| formula | space group | system | method | remark | result |
|---|---|---|---|---|---|
| ZrCdGa2 | P4/mmm | - | hybrid DFT (HSE06) | - | elastic constant C13 60.54 GPa; elastic constant C33 189.2 GPa; elastic constant C44 47.90 GPa; Poisson's ratio (Hill average) 0.265; longitudinal speed of sound in a polycrystal 4.731 km/s; transverse speed of sound in a polycrystal 2.675 km/s |
| SnAuAgIn | I-4m2 | - | r2SCAN+rVV10 | - | density of states within about 0.2 eV of the Fermi level 0.353 states/eV per atom |
| DyCoSi3 | I4mm | on the lattice of DyIrSi3 | HSE12s | - | calculated band gap 0.00 eV |
| Fe6Ni3SiGe2 | Imm2, no. 44 | - | PET-OMat-S (machine-learned potential) | - | formation energy -0.19 eV/atom |
| Zr2NbVW2 | C2/m | - | DFT (r2SCAN) | - | density 10.46 g/cm³; mean distance to the nearest neighbour 2.833 Å; mean distance from Nb to its 6 nearest neighbours 2.706 Å; mean distance from V to its 6 nearest neighbours 2.687 Å |
| Y2Ag2Ga | Cmmm | - | hybrid DFT (HSE06) | - | formation energy -0.40 eV/atom |
| NiAs-type aluminum arsenide | - | -1.2% biaxial strain in the (0001) plane | optB88-vdW | - | lowest optical phonon at the zone centre (negative if imaginary) 141.2 cm⁻¹ |
| ScBiSe2Cl2 | Cm, no. 8 | - | HSE06+D3(BJ) | - | formation energy -1.45 eV/atom |
| AgCuF6 | P312 | - | r2SCAN+D4 | - | volume 11.7 Å³/atom |
| Ca2La4CoNi3 | Cm | - | PET-OMat-S (machine-learned potential) | without LO-TO splitting | highest zone-center phonon 161 cm-1 |
| CN | Pnnm, no. 58 | +1% uniaxial strain along [010], other dimensions held | TASK | - | calculated smallest direct gap 5.149 eV |
| CaCu2SiS4 | I-42m, no. 121 | -0.8% uniaxial strain along [100] | hybrid DFT (HSE06) | - | calculated smallest direct gap 3.294 eV; energy relative to the unstrained cell 0.185 meV/atom; uniaxial stress, positive in tension -0.366 GPa |
| NbAu2 | I4/mmm, no. 139 | - | WC | - | elastic Debye temperature 254.3 K |
| YPdP | P63/mmc | - | vdW-DF3-opt2 | - | formation energy -1.29 eV/atom |
| Sc2ZrIn | P4/mmm | -2% biaxial strain in the (001) plane | hybrid DFT (HSE06) | - | volume 22.9 Å³/atom |
| NiTaP2 | P63/mmc, no. 194 | - | DFT (r2SCAN) | - | resistivity from phonons at 300 K (in the basal plane) 23.89 μΩ cm; resistivity from phonons at 300 K (along c) 9.570 μΩ cm; electron-phonon coupling constant λ 0.328; electrons' mean free path at 300 K 9.234 nm |